Relaxed structures from a DFT study of a regular Si-Si bond near the interface of SiO2 on Si0.75Ge0.25(001) strained to Si

They can include metastable forms and reference structures, such as a clean host or a free molecule. Learned potentials proposed many of the starting structures, and made any amorphous part.

A reaction's end (FGe20H7O69Si113), relaxed in r2SCAN:
210
Lattice="10.8886 0 0 0 10.8886 0 0.5327 0.1803 30.2467" pbc="T T T"
O 2.821 8.199 0.148
O 8.335 2.712 0.242
Si 4.409 4.118 0.632
Si 1.663 7.104 0.589
Si 3.942 9.321 0.624
Si 1.288 1.282 0.704
Si 9.149 9.106 0.739
Si 7.256 1.569 0.755
Si 9.45 3.782 0.829
Si 7.459 7.38 0.75
Si 2.818 5.418 1.839
Si 5.588 8.206 1.933
Si 2.834 0.043 1.963
Si 5.69 2.773 2.047
Si 8.328 5.528 1.958
Si 0.102 8.207 1.959
Si 8.298 10.852 2.086
Si 0.055 2.612 2.17
Si 4.211 6.779 3.25
Si 4.222 1.407 3.316
Si 1.508 4.075 3.311
Si 1.477 9.558 3.334
Si 7.008 4.155 3.388
Si 9.707 6.809 3.366
Si 6.858 9.554 3.399
Si 9.621 1.28 3.509
Si 2.878 8.176 4.643
Si 2.884 2.764 4.701
Ge 5.542 5.451 4.733
Si 8.304 8.19 4.7
Si 8.32 2.76 4.768
Ge 0.146 5.415 4.75
Ge 0.132 10.824 4.832
Ge 5.515 10.914 4.778
Ge 1.527 1.399 6.141
Si 4.199 4.081 6.145
Ge 1.543 6.838 6.118
Ge 6.952 6.843 6.135
Si 4.161 9.503 6.129
Ge 6.938 1.414 6.161
Si 9.669 4.063 6.169
Si 9.617 9.481 6.18
Si 0.134 2.73 7.548
Si 5.557 2.76 7.537
Si 8.31 5.433 7.511
Si 2.877 5.45 7.526
Si 5.55 8.198 7.517
Si 11.011 8.157 7.52
Si 2.852 10.877 7.521
Si 8.299 10.892 7.532
Si 4.196 1.383 8.859
Si 9.642 1.374 8.904
Si 1.523 4.075 8.881
Si 6.957 4.085 8.889
Si 4.211 6.832 8.897
Si 9.659 6.794 8.87
Si 1.484 9.518 8.877
Si 6.923 9.541 8.88
Si 8.302 8.17 10.203
Si 2.894 2.744 10.255
Si 8.306 2.748 10.285
Ge 5.577 5.439 10.277
Ge 11.014 5.408 10.261
Si 2.856 8.201 10.263
Ge 5.534 10.914 10.26
Ge 10.997 10.862 10.282
Si 9.599 9.476 11.635
Ge 1.54 1.376 11.655
Ge 6.896 1.419 11.699
Si 4.228 4.067 11.686
Si 9.665 4.069 11.693
Ge 1.518 6.799 11.668
Ge 6.981 6.838 11.673
Si 4.174 9.565 11.668
Si 11.05 2.716 13.032
Si 10.94 8.112 13.005
Si 5.564 8.233 12.984
Si 8.231 10.824 12.981
Si 2.928 5.443 13.058
Si 8.344 5.449 13.071
Si 2.847 10.894 13.108
Si 5.545 2.788 13.16
Si 9.636 1.276 14.237
Si 1.42 9.436 14.317
Si 1.543 4.088 14.389
Si 4.273 6.898 14.373
Si 6.89 9.513 14.417
Si 4.168 1.385 14.533
Si 7.016 4.151 14.486
Si 9.646 6.809 14.49
Si 10.908 10.755 15.599
Si 8.416 2.631 15.683
Si 2.805 8.163 15.696
Ge 11.079 5.421 15.817
Ge 5.763 5.753 15.848
Si 8.28 8.223 15.808
Ge 5.599 10.884 15.899
Si 2.95 2.989 15.95
O 1.066 0.921 16.306
H 4.83 2.867 16.265
F 5.82 2.834 16.372
Si 10.066 3.629 16.982
Si 1.785 6.603 17.12
Si 3.962 9.606 17.091
Si 9.42 9.764 17.112
Si 7.314 1.167 17.179
Si 4.195 4.669 17.174
Si 0.781 2.02 17.467
O 2.283 2.665 17.465
Ge 6.936 7.195 17.507
O 2.98 5.629 17.691
O 8.383 10.906 17.683
H 3.035 10.551 17.776
H 9.604 4.01 18.327
O 1.084 7.247 18.436
O 9.976 8.976 18.441
O 6.837 2.004 18.516
O 4.971 4.047 18.47
Si 5.336 8.576 18.623
O 11.193 1.202 18.776
Si 6.31 3.407 19.143
O 7.531 4.486 19.165
O 9.583 6.422 19.2
Si 10.615 7.683 19.187
Si 7.999 6.036 19.39
O 5.918 9.872 19.469
O 4.758 7.537 19.767
Si 10.916 1.24 20.366
O 9.328 1.186 20.731
O 5.859 3.103 20.651
O 11.03 8.14 20.681
O 0.673 2.611 20.892
O 7.742 6.345 20.979
Si 5.632 10.418 20.973
O 0.699 10.782 20.984
O 4.637 0.796 21.052
O 3.259 2.984 21.257
Si 4.56 7.672 21.375
Si 4.713 2.352 21.498
O 1.583 4.977 21.63
Si 10.93 9.447 21.631
O 7.034 10.897 21.589
O 3.032 7.276 21.724
Si 1.777 3.358 21.796
O 4.931 9.199 21.792
Si 8.589 0.266 21.855
O 9.352 9.726 21.891
O 5.511 6.669 22.202
Si 7.012 6.119 22.414
Si 2.325 6.08 22.553
O 6.995 4.559 22.876
O 5.199 2.542 23.034
O 0.791 9.171 23.027
O 8.732 0.993 23.283
O 1.505 2.837 23.298
O 3.469 5.254 23.346
O 7.693 6.98 23.606
O 1.335 6.694 23.666
Si 6.207 3.519 23.849
H 1.965 3.239 24.042
Si 0.661 8.063 24.193
O 10.012 7.75 24.485
Si 8.088 1.222 24.738
O 7.207 2.581 24.704
O 5.348 4.399 24.905
Si 3.918 5.136 24.884
Si 8.576 7.227 24.939
O 7.185 10.811 25.144
O 2.753 4.21 25.542
O 1.352 8.604 25.531
O 4.025 6.593 25.56
O 8.718 5.821 25.747
O 9.32 1.44 25.762
O 7.955 8.376 25.909
O 5.436 8.84 25.944
Si 6.881 9.567 26.148
H 2.814 10.603 26.062
O 0.756 2.702 26.387
Si 4.538 7.677 26.651
Si 2.14 9.447 26.662
Si 2.033 3.579 26.843
Si 10.155 2.247 26.877
O 9.355 3.622 27.219
Si 8.966 5.2 27.222
O 3.252 8.425 27.294
O 3.111 2.63 27.578
O 6.925 10.196 27.647
O 5.282 4.168 27.651
O 1.628 4.803 27.807
O 5.399 6.848 27.756
O 1.093 9.98 27.778
O 10.178 6.045 27.922
O 5.37 1.461 27.965
O 10.353 1.21 28.114
O 7.599 5.372 28.06
Si 4.565 2.833 28.249
Si 6.017 5.46 28.327
Si 6.155 0.248 28.715
Si 0.579 5.55 28.779
Si 11.022 10.783 28.802
O 9.914 9.759 29.406
O 1.38 6.754 29.501
O 5.104 10.211 29.532
H 7.709 7.33 29.561
O 7.224 0.952 29.694
O 4.421 3.126 29.838
O 10.922 4.471 29.843
O 5.76 5.38 29.933
H 2.342 2.406 29.959
O 0.96 0.346 30.112

A reaction's end (FGe20H7O69Si113), relaxed in r2SCAN:
210
Lattice="10.8886 0 0 0 10.8886 0 0.5327 0.1803 30.2467" pbc="T T T"
O 2.806 8.193 0.146
O 8.318 2.709 0.24
Si 4.399 4.116 0.643
Si 1.651 7.098 0.593
Si 3.926 9.317 0.62
Si 1.272 1.274 0.713
Si 7.442 7.371 0.742
Si 9.13 9.102 0.728
Si 7.238 1.571 0.763
Si 9.439 3.771 0.829
Si 2.799 5.409 1.841
Si 5.568 8.191 1.926
Si 2.813 0.028 1.967
Si 8.309 5.516 1.951
Si 0.08 8.197 1.953
Si 5.67 2.764 2.056
Si 8.273 10.841 2.082
Si 10.917 2.593 2.176
Si 4.19 6.765 3.249
Si 4.199 1.392 3.317
Si 1.482 4.06 3.304
Si 1.453 9.541 3.335
Si 6.988 4.144 3.391
Si 9.684 6.796 3.361
Si 6.834 9.539 3.392
Si 9.592 1.261 3.512
Si 2.849 8.152 4.643
Si 2.848 2.744 4.692
Ge 0.116 5.393 4.745
Ge 5.511 5.429 4.735
Si 8.273 8.171 4.693
Si 8.287 2.737 4.769
Ge 0.1 10.801 4.831
Ge 5.485 10.891 4.777
Ge 1.494 1.379 6.134
Si 4.157 4.055 6.138
Ge 1.512 6.811 6.117
Ge 6.921 6.824 6.13
Si 4.13 9.479 6.127
Ge 6.904 1.389 6.163
Si 9.636 4.04 6.163
Si 9.582 9.456 6.176
Si 5.501 2.724 7.528
Si 10.982 2.701 7.54
Si 2.837 5.416 7.53
Si 8.27 5.404 7.502
Si 10.971 8.124 7.512
Si 5.516 8.169 7.515
Si 2.811 10.848 7.51
Si 8.258 10.858 7.533
Si 4.154 1.336 8.861
Si 9.601 1.345 8.896
Si 1.475 4.037 8.882
Si 6.891 4.062 8.863
Si 4.176 6.801 8.893
Si 9.618 6.761 8.863
Si 1.441 9.489 8.86
Si 6.886 9.504 8.888
Si 2.841 2.693 10.248
Si 8.222 2.712 10.24
Si 8.263 8.124 10.21
Si 2.813 8.173 10.241
Ge 5.541 5.416 10.284
Ge 10.961 5.374 10.257
Ge 10.95 10.819 10.272
Ge 5.482 10.857 10.274
Si 9.546 4.042 11.637
Ge 1.475 6.783 11.641
Si 9.559 9.433 11.637
Ge 1.497 1.312 11.655
Ge 6.851 1.376 11.688
Si 4.17 4.032 11.658
Ge 6.946 6.809 11.706
Si 4.128 9.492 11.687
Si 10.901 2.654 12.914
Si 2.857 5.404 13.015
Si 10.905 8.073 13.008
Si 5.518 8.174 13.044
Si 8.164 10.759 12.976
Si 5.477 2.74 13.125
Si 8.295 5.408 13.114
Si 2.811 10.821 13.123
Si 9.575 1.214 14.201
Si 1.346 4.055 14.19
Si 4.253 6.769 14.408
Si 1.403 9.344 14.36
Si 4.132 1.352 14.503
Si 6.912 4.083 14.479
Si 9.625 6.793 14.525
Si 6.827 9.507 14.476
Si 8.328 2.596 15.599
Si 2.782 2.938 15.603
H 3.7 4.118 15.643
Si 10.88 10.723 15.58
Si 2.829 8.055 15.737
Ge 11.099 5.38 15.806
Ge 5.757 5.633 15.937
Si 8.249 8.212 15.85
Ge 5.542 10.95 15.954
O 1.046 0.874 16.289
Si 9.965 3.609 16.881
O 2.131 2.861 17.139
Si 3.969 9.552 17.104
Si 9.399 9.781 17.113
Si 7.299 1.232 17.178
Si 1.91 6.428 17.178
Si 0.731 2.062 17.354
F 4.477 2.975 17.467
Si 4.479 4.596 17.568
Ge 6.998 7.103 17.579
O 8.359 10.949 17.683
O 3.081 5.423 17.799
H 2.999 10.416 17.837
H 9.491 4.009 18.211
O 6.913 2.25 18.404
O 1.186 7.181 18.43
O 10.076 8.998 18.396
Si 5.377 8.549 18.634
O 0.411 1.315 18.754
O 5.437 4.614 18.892
Si 10.753 7.734 19.172
Si 6.584 3.536 19.343
O 9.717 6.49 19.292
O 7.911 4.452 19.535
Si 8.164 6.068 19.53
O 5.926 9.881 19.455
O 4.744 7.567 19.791
Si 11.016 1.329 20.343
O 11.211 8.252 20.632
O 9.426 1.269 20.719
O 6.06 2.943 20.728
O 0.781 2.693 20.87
Si 5.7 10.419 20.975
O 0.803 10.88 20.979
O 4.672 0.769 21.129
O 7.837 6.503 21.077
O 3.396 3.046 21.167
Si 4.61 7.691 21.403
Si 4.798 2.336 21.521
O 7.126 10.936 21.499
O 1.695 5.026 21.604
Si 11.04 9.531 21.605
Si 8.671 0.317 21.81
Si 1.918 3.411 21.751
O 3.08 7.356 21.795
O 5.071 9.19 21.829
O 9.45 9.786 21.818
O 5.533 6.638 22.194
Si 7.05 6.17 22.462
Si 2.368 6.132 22.574
O 7.05 4.596 22.887
O 0.837 9.229 23.029
O 5.201 2.596 23.071
O 1.691 2.848 23.245
O 8.759 1.002 23.264
O 3.492 5.299 23.386
O 1.318 6.722 23.643
O 7.651 7.034 23.689
Si 6.245 3.56 23.86
H 2.145 3.24 23.999
Si 0.67 8.103 24.176
O 10.011 7.812 24.456
Si 8.109 1.231 24.719
O 7.241 2.598 24.691
O 5.401 4.452 24.92
Si 3.952 5.158 24.916
Si 8.599 7.277 24.975
O 7.201 10.824 25.132
O 1.366 8.609 25.527
O 2.803 4.202 25.557
O 4.029 6.611 25.601
O 9.336 1.441 25.749
O 8.765 5.862 25.762
O 8.001 8.419 25.965
O 5.467 8.844 25.95
H 2.795 10.633 26.053
Si 6.9 9.594 26.157
O 0.759 2.71 26.36
Si 4.551 7.705 26.674
Si 2.139 9.468 26.657
Si 2.029 3.586 26.836
Si 10.163 2.257 26.864
O 9.363 3.632 27.206
Si 8.963 5.208 27.23
O 3.268 8.471 27.299
O 3.078 2.633 27.606
O 6.919 10.234 27.649
O 5.235 4.188 27.66
O 1.596 4.817 27.779
O 5.396 6.872 27.79
O 1.08 9.984 27.769
O 5.346 1.476 27.967
O 7.574 5.356 28.035
O 10.148 6.05 27.974
O 10.358 1.225 28.106
Si 4.538 2.843 28.26
Si 5.999 5.466 28.336
Si 6.131 0.266 28.719
Si 0.568 5.542 28.79
Si 11.013 10.79 28.794
O 9.899 9.77 29.399
O 1.378 6.743 29.504
O 5.086 10.215 29.529
H 7.692 7.318 29.553
O 7.195 0.966 29.701
O 4.407 3.126 29.85
O 10.934 4.449 29.852
O 5.761 5.371 29.944
H 2.332 2.412 29.986
O 0.954 0.344 30.104

A reaction's end (FGe20H7O69Si113), relaxed in r2SCAN:
210
Lattice="10.8886 0 0 0 10.8886 0 0.5327 0.1803 30.2467" pbc="T T T"
O 2.818 8.204 0.147
O 8.332 2.719 0.241
Si 4.415 4.124 0.632
Si 1.66 7.109 0.587
Si 3.939 9.326 0.623
Si 1.288 1.291 0.707
Si 7.458 7.387 0.747
Si 9.148 9.115 0.736
Si 7.254 1.576 0.756
Si 9.449 3.787 0.826
Si 2.817 5.422 1.836
Si 5.586 8.21 1.932
Si 2.831 0.048 1.964
Si 8.328 5.533 1.956
Si 0.1 8.212 1.957
Si 5.69 2.78 2.051
Si 8.294 10.858 2.086
Si 0.049 2.615 2.173
Si 4.208 6.782 3.248
Si 4.22 1.412 3.318
Si 1.505 4.079 3.309
Si 1.474 9.561 3.335
Si 7.008 4.161 3.391
Si 9.704 6.815 3.366
Si 6.855 9.558 3.399
Si 9.615 1.284 3.512
Si 2.874 8.178 4.643
Si 2.879 2.768 4.702
Ge 5.537 5.454 4.734
Si 8.299 8.194 4.701
Ge 5.511 0.028 4.781
Si 8.315 2.763 4.772
Ge 0.143 5.418 4.75
Ge 0.126 10.827 4.832
Ge 1.521 1.402 6.141
Si 4.194 4.085 6.147
Ge 1.539 6.841 6.119
Ge 6.946 6.847 6.137
Si 4.155 9.505 6.13
Ge 6.933 1.417 6.167
Si 9.665 4.066 6.17
Si 9.612 9.483 6.182
Si 11.016 2.731 7.549
Si 5.55 2.763 7.54
Si 8.303 5.434 7.511
Si 2.871 5.453 7.531
Si 5.544 8.199 7.519
Si 11.006 8.158 7.522
Si 2.843 10.876 7.52
Si 8.294 10.892 7.537
Si 4.186 1.382 8.857
Si 9.638 1.376 8.91
Si 1.514 4.075 8.884
Si 6.949 4.089 8.893
Si 4.204 6.836 8.903
Si 9.653 6.794 8.87
Si 1.476 9.519 8.881
Si 6.916 9.541 8.885
Si 8.296 8.164 10.206
Si 2.882 2.738 10.254
Si 8.298 2.751 10.287
Ge 5.57 5.443 10.285
Ge 11.003 5.407 10.263
Si 2.848 8.206 10.27
Ge 5.522 10.914 10.26
Ge 10.991 10.863 10.29
Si 9.588 9.474 11.637
Ge 1.536 1.374 11.669
Ge 6.885 1.42 11.696
Si 4.213 4.063 11.679
Si 9.657 4.068 11.699
Ge 1.508 6.799 11.668
Ge 6.977 6.838 11.686
Si 4.165 9.572 11.678
Si 11.04 2.716 13.039
Si 10.93 8.112 13.004
Si 5.559 8.241 12.99
Si 8.208 10.818 12.977
Si 2.907 5.427 13.051
Si 8.333 5.438 13.088
Si 2.857 10.91 13.13
Si 5.528 2.786 13.157
Si 9.606 1.277 14.225
Si 4.276 6.869 14.346
Si 1.423 9.431 14.312
Si 1.542 4.07 14.404
Si 6.862 9.538 14.438
Si 6.974 4.139 14.491
Si 9.634 6.812 14.495
Si 4.178 1.424 14.564
Si 10.894 10.753 15.577
Si 8.366 2.637 15.666
Si 2.814 8.131 15.666
Ge 11.075 5.421 15.814
Ge 5.78 5.753 15.837
Si 8.26 8.229 15.809
Si 3.026 3.003 15.931
Ge 5.553 10.921 15.93
O 1.044 0.935 16.271
Si 10.033 3.636 16.966
Si 7.296 1.173 17.144
Si 4.223 4.628 17.091
Si 1.809 6.58 17.109
Si 3.918 9.586 17.082
Si 9.416 9.765 17.096
Si 0.755 2.025 17.432
O 2.287 2.638 17.452
Ge 6.923 7.207 17.52
O 3.019 5.611 17.645
O 8.367 10.916 17.643
H 2.873 10.425 17.718
H 3.381 1.906 18.334
H 9.576 3.997 18.32
O 6.875 2.077 18.425
O 5.037 4.052 18.376
O 1.102 7.237 18.419
O 9.992 8.985 18.423
Si 5.298 8.585 18.634
F 4.123 1.433 18.704
O 11.198 1.212 18.756
Si 6.317 3.417 19.131
O 7.53 4.506 19.223
O 9.591 6.432 19.178
Si 10.633 7.687 19.165
Si 8.009 6.057 19.403
O 5.858 9.88 19.493
O 4.728 7.527 19.762
Si 10.926 1.229 20.35
O 5.845 3.043 20.613
O 9.34 1.162 20.717
O 11.051 8.14 20.659
O 0.676 2.599 20.886
O 7.781 6.397 20.991
Si 5.631 10.381 21.026
O 0.723 10.774 20.958
O 4.644 0.739 21.248
O 3.26 2.96 21.245
Si 4.56 7.629 21.377
Si 4.713 2.33 21.512
O 1.585 4.955 21.635
Si 10.965 9.44 21.62
O 7.069 10.84 21.571
O 3.03 7.253 21.735
Si 1.784 3.336 21.795
O 4.975 9.13 21.831
Si 8.61 0.246 21.852
O 9.394 9.721 21.907
O 5.507 6.589 22.163
Si 7.031 6.122 22.408
Si 2.318 6.059 22.563
O 7.06 4.561 22.863
O 5.2 2.612 23.034
O 0.835 9.155 23.009
O 8.729 0.998 23.27
O 1.517 2.81 23.297
O 3.462 5.237 23.358
O 7.657 7.003 23.617
O 1.32 6.674 23.668
Si 6.238 3.552 23.843
H 1.997 3.201 24.035
Si 0.66 8.056 24.179
O 9.999 7.771 24.44
Si 8.092 1.231 24.729
O 7.216 2.592 24.699
O 5.397 4.458 24.895
Si 3.939 5.142 24.888
Si 8.572 7.247 24.929
O 7.188 10.824 25.143
O 1.333 8.589 25.531
O 2.801 4.193 25.56
O 4.017 6.607 25.554
O 9.33 1.447 25.747
O 8.732 5.841 25.736
O 7.967 8.394 25.911
O 5.443 8.846 25.943
H 2.789 10.601 26.029
Si 6.885 9.579 26.147
O 0.763 2.712 26.377
Si 4.535 7.688 26.645
Si 2.127 9.448 26.647
Si 2.041 3.582 26.847
Si 10.161 2.258 26.863
O 9.359 3.633 27.202
Si 8.965 5.211 27.21
O 3.25 8.441 27.284
O 3.096 2.627 27.608
O 5.266 4.171 27.649
O 6.927 10.205 27.647
O 1.622 4.816 27.794
O 5.388 6.852 27.753
O 1.086 9.987 27.766
O 10.169 6.052 27.927
O 5.366 1.465 27.962
O 7.59 5.374 28.037
O 10.354 1.224 28.104
Si 4.56 2.834 28.255
Si 6.009 5.463 28.318
Si 6.152 0.255 28.714
Si 0.575 5.555 28.775
Si 11.024 10.797 28.792
O 9.916 9.777 29.406
O 1.377 6.758 29.5
O 5.103 10.216 29.531
H 7.708 7.332 29.559
O 7.218 0.961 29.695
O 4.433 3.124 29.845
O 10.924 4.473 29.84
O 5.763 5.383 29.926
H 2.349 2.432 29.983
O 0.972 0.363 30.095

A reaction's end (FGe20H7O69Si113), relaxed in r2SCAN:
210
Lattice="10.8886 0 0 0 10.8886 0 0.5327 0.1803 30.2467" pbc="T T T"
O 2.831 8.178 0.145
O 8.344 2.691 0.24
Si 4.412 4.106 0.628
Si 1.671 7.086 0.59
Si 3.952 9.301 0.619
Si 1.292 1.262 0.703
Si 7.465 7.359 0.748
Si 9.152 9.087 0.733
Si 7.262 1.551 0.753
Si 9.458 3.762 0.828
Si 2.823 5.399 1.841
Si 5.593 8.182 1.932
Si 2.838 0.019 1.957
Si 5.692 2.754 2.04
Si 8.333 5.505 1.956
Si 0.105 8.186 1.954
Si 8.3 10.831 2.084
Si 0.061 2.591 2.171
Si 4.226 1.381 3.309
Si 1.515 4.051 3.312
Si 4.217 6.756 3.251
Si 1.481 9.534 3.332
Si 7.011 4.13 3.387
Si 9.713 6.785 3.364
Si 6.864 9.529 3.397
Si 9.625 1.256 3.508
Si 2.879 8.15 4.642
Si 2.888 2.732 4.697
Ge 0.149 5.388 4.75
Ge 5.543 5.423 4.736
Si 8.307 8.163 4.698
Si 8.321 2.733 4.768
Ge 0.133 10.797 4.831
Ge 5.516 10.887 4.774
Ge 1.529 1.37 6.14
Si 4.201 4.045 6.144
Ge 1.547 6.809 6.118
Ge 6.958 6.814 6.135
Si 4.164 9.475 6.128
Ge 6.937 1.384 6.16
Si 9.672 4.035 6.169
Si 9.618 9.45 6.18
Si 0.133 2.697 7.547
Si 5.56 2.728 7.541
Si 2.873 5.408 7.522
Si 8.315 5.403 7.514
Si 11.01 8.122 7.52
Si 5.551 8.164 7.515
Si 2.853 10.845 7.52
Si 8.294 10.858 7.53
Si 9.639 1.339 8.9
Si 4.19 1.353 8.86
Si 1.511 4.045 8.888
Si 6.966 4.051 8.892
Si 4.22 6.777 8.884
Si 9.66 6.763 8.881
Si 1.487 9.479 8.872
Si 6.919 9.507 8.883
Si 2.853 8.13 10.237
Si 8.298 8.137 10.213
Si 2.887 2.717 10.255
Si 8.314 2.715 10.291
Ge 5.59 5.402 10.285
Ge 11 5.37 10.283
Ge 10.991 10.822 10.27
Ge 5.525 10.879 10.259
Ge 1.516 1.35 11.638
Si 9.602 9.443 11.639
Si 4.168 9.484 11.627
Ge 6.896 1.388 11.691
Si 4.231 4.034 11.687
Si 9.653 4.034 11.732
Ge 1.524 6.754 11.68
Ge 6.994 6.796 11.696
Si 10.927 8.056 13.006
Si 5.569 8.198 12.986
Si 2.803 10.793 13.014
Si 8.233 10.803 12.976
Si 11.062 2.691 13.061
Si 2.933 5.396 13.075
Si 8.326 5.405 13.138
Si 5.522 2.723 13.157
Si 9.59 1.284 14.253
Si 1.367 9.422 14.303
Si 4.145 1.215 14.403
Si 1.626 3.992 14.434
Si 4.267 6.878 14.379
Si 6.92 9.473 14.41
Si 6.933 4.124 14.539
Si 9.696 6.751 14.543
Si 10.862 10.754 15.611
Si 8.398 2.687 15.707
Si 2.808 8.202 15.66
Si 8.33 8.225 15.817
Ge 5.6 10.871 15.827
Si 3.108 2.715 15.89
Ge 0.316 5.388 15.873
Ge 5.758 5.782 15.904
O 1.068 0.906 16.257
F 4.696 2.914 16.384
H 3.15 4.408 16.409
Si 10.127 3.616 17.019
Si 7.215 1.242 17.097
Si 3.978 9.626 17.069
Si 1.807 6.752 17.181
Si 9.347 9.838 17.151
Si 0.874 1.995 17.444
O 2.429 2.515 17.409
Si 4.166 4.991 17.38
Ge 6.965 7.239 17.506
O 8.277 0.104 17.644
H 3.058 10.584 17.742
O 3.061 6.039 17.988
O 6.625 2.136 18.337
O 0.963 7.502 18.34
H 9.675 3.972 18.379
O 9.791 9.092 18.55
O 4.901 4.238 18.609
Si 5.351 8.609 18.617
O 0.389 1.187 18.763
Si 6.252 3.494 19.134
O 7.525 4.512 19.136
O 9.578 6.471 19.197
Si 10.529 7.796 19.199
Si 7.997 6.063 19.385
O 5.904 9.927 19.449
O 4.833 7.567 19.785
Si 10.964 1.265 20.347
O 5.898 3.086 20.643
O 9.37 1.224 20.701
O 11.003 8.192 20.694
O 0.715 2.65 20.848
O 7.751 6.341 20.98
Si 5.649 10.452 20.965
O 0.729 10.819 21.008
O 4.634 0.811 21.075
O 3.294 3.025 21.249
Si 4.608 7.7 21.388
Si 4.735 2.37 21.501
O 7.062 10.957 21.535
O 1.617 5.017 21.597
O 3.074 7.311 21.722
Si 10.94 9.493 21.655
Si 8.609 0.331 21.835
Si 1.805 3.398 21.769
O 4.992 9.224 21.804
O 9.369 9.795 21.926
O 5.539 6.687 22.227
Si 7.038 6.126 22.425
Si 2.353 6.112 22.535
O 7.017 4.569 22.892
O 5.219 2.563 23.036
O 0.806 9.199 23.042
O 8.711 1.08 23.256
O 1.509 2.875 23.267
O 3.481 5.272 23.338
O 1.355 6.717 23.643
O 7.739 6.989 23.603
Si 6.218 3.536 23.865
H 1.962 3.271 24.019
Si 0.689 8.079 24.197
O 10.047 7.758 24.511
Si 8.088 1.242 24.731
O 7.197 2.595 24.741
O 5.353 4.423 24.908
Si 3.917 5.15 24.88
Si 8.606 7.233 24.946
O 7.204 10.81 25.118
O 2.754 4.215 25.528
O 1.4 8.61 25.527
O 4.015 6.604 25.563
O 9.329 1.437 25.747
O 8.734 5.824 25.751
O 7.975 8.383 25.907
O 5.455 8.834 25.928
Si 6.896 9.571 26.131
H 2.831 10.623 26.088
O 0.765 2.693 26.372
Si 4.554 7.681 26.649
Si 2.164 9.455 26.673
Si 2.038 3.574 26.829
Si 10.166 2.239 26.867
O 9.368 3.614 27.213
Si 8.975 5.192 27.223
O 3.282 8.44 27.306
O 3.117 2.625 27.562
O 5.288 4.158 27.647
O 6.932 10.204 27.628
O 5.415 6.84 27.745
O 1.628 4.792 27.798
O 1.1 9.966 27.782
O 10.182 6.035 27.932
O 5.367 1.45 27.968
O 10.361 1.197 28.1
O 7.606 5.355 28.057
Si 4.566 2.826 28.244
Si 6.023 5.45 28.322
Si 6.159 0.238 28.709
Si 0.586 5.534 28.781
Si 11.023 10.771 28.798
O 9.913 9.746 29.4
O 1.391 6.735 29.501
O 5.119 10.189 29.526
H 7.714 7.308 29.559
O 7.23 0.939 29.688
O 4.415 3.122 29.831
O 10.932 4.452 29.843
O 5.762 5.37 29.928
H 2.346 2.382 29.955
O 0.952 0.334 30.113
